Calculated properties

Q: What does DFT (r2SCAN) give for Ni2PdSi2 in P4/mbm?
A: The formation energy is -0.51 eV/atom.